[PBEsol] interstitially dissolved O at the 53° asymmetric (12 -10 -2 3)/(-4 -6 10 13) grain boundary of hcp Ru, site ranked 100 of 161 from the most stable by a learned potential, 0.77 solute atoms per nm² (remark: not checked against measurements): segregation energy from its most stable site in bulk Ru (negative if bound) = -0.76 eV